Calculated properties

Al(CH3O)Cl on the Al-terminated (110) surface of D0₂₃ ZrAl3
functional: r2SCAN+rVV10//rev-vdW-DF2
remark: the same calculation in rev-vdW-DF2 missed its lab check
ΔE_form, energy zero set by solid Al and CH4, H2O, HCl and H2 gases: -2.51 eV

interstitial O atom in the vicinity of the a-Al2O3/a-InGaZn4O7 interface, 0.1 Å into the amorphous Al2O3 from interface 1, bonded to 2 O in charge +2 and to 2 Al + 3 Zn in charge -2, E_F at the VBM of amorphous InGaZn4O7, vs. O2 molecules
functional: HISS
remark: one site in one model; the defect moves or rebonds away from this site; not converged with the cell's size; not checked against measurements
E_form(q = -1): 3.24 eV

N vacancy near the interface of a SiO2 layer on the polar faces of Al0.25Ga0.75N, 0.7 Å into the Al0.25Ga0.75N from interface 2, the N face, (000-1), of Al0.25Ga0.75N against SiO2, at a site bonded to 1 Al + 2 Ga + 1 Si, Fermi level at the VBM of Al0.25Ga0.75N, against N2 molecules
functional: r2SCAN
remark: one site in one model; the defect moves or rebonds away from this site; includes a wider rearrangement of the stack; not checked against measurements
E_form(q = +3): -1.07 eV

NH2NH adsorbed on Ir(211) precovered with 1.6 (MeCp) per nm², 1.82 nm² cell
functional: rev-vdW-DF2
remark: this method missed its lab check on clean surfaces
formation energy with NH3(g) and H2(g) as reference states: 0.34 eV

adsorbed AlCl2 on Al-terminated NiAl(100)
functional: optB88-vdW//rev-vdW-DF2
remark: the same calculation in rev-vdW-DF2 missed its lab check
reaction energy of formation from solid aluminum, gaseous HCl and gaseous H2: -3.96 eV

SiH3SiHSiH3 on Si-terminated IrSi(011) (cell axes b < a < c) pre-covered with 7.6 Si/nm², slab area 1.57 × 10⁻¹⁴ cm² per cell
functional: rev-vdW-DF2
remark: this method missed its lab check on clean surfaces
formation energy with SiH4(g) and H2(g) as reference states: -1.07 eV

Ta(CH3)3Cl adsorbed on Al-terminated Al3Ta(110) precovered with 2.9 C2H5 per nm², 1.4 nm² cell
functional: optB88-vdW//rev-vdW-DF2
remark: the same calculation in rev-vdW-DF2 missed its lab check on clean surfaces
ΔE_form (ref. Ta(s), CH4(g), HCl(g), H2(g)): 0.20 eV
ΔE_ads relative to the clean surface (positive = weaker adsorption): 0.20 eV

interstitial oxygen near the interface of SiO2 on Si3N4, 3.0 Å into the amorphous SiO2 from interface 1, bonded to 2 Si at charge 0, bonded to 2 Si at charge -2, Fermi level at the VBM of amorphous Si3N4, against O2 molecules
functional: HSE06
remark: one site in one model; its depth differs with its charge; not checked against measurements
E_form(q = -1): 2.82 eV

CH3C(C)CH2/RuAl(110) with mixed Al/Ru termination
functional: r2SCAN+rVV10//rev-vdW-DF2
remark: the same calculation in rev-vdW-DF2 missed its lab check; the slab's lower magnetic state isn't used
formation energy with CH4(g) and H2(g) as reference states: 3.35 eV

atomic H adsorbed on Si-terminated PtSi(011) (axes b < a < c) precovered with 10.1 Si per nm², 1.58 nm² cell
functional: rev-vdW-DF2
remark: this method missed its lab check on clean surfaces
formation energy with H2(g) as the reference state: -0.47 eV
ΔE_ads relative to the clean surface (positive = weaker adsorption): 0.18 eV

NH2NH adsorbed on Rh(211) precovered with 1.7 (MeCp) per nm², 1.78 nm² cell
functional: optB88-vdW//rev-vdW-DF2
remark: the same calculation in rev-vdW-DF2 missed its lab check on clean surfaces; the layer has a lower arrangement that the search missed
formation energy with NH3(g) and H2(g) as reference states: 0.50 eV

Ni(CH2CHCH2)Cp adsorbed on Ni/Si-terminated NiSi(111) precovered with 2.6 Si per nm², slab area 1.16 × 10⁻¹⁴ cm² per cell
functional: rev-vdW-DF2
remark: this method missed its lab check on clean surfaces
formation energy relative to gaseous Ni(CH2CHCH2)Cp: -1.87 eV